Simulation summary

| crystal | space group | case | method | binding energy (energy cost of separating the pair) for Fermi level at the valence band maximum [eV] | binding energy (energy cost of separating the pair) for Fermi level in the middle of the gap [eV] | binding energy (energy cost of separating the pair) for Fermi level at the conduction band minimum [eV] |
|---|---|---|---|---|---|---|
| rhombohedral LaAlO3 | R-3c | N on O's site next to interstitial H | hybrid DFT (HSE06) | -0.46 | 1.56 | -0.09 |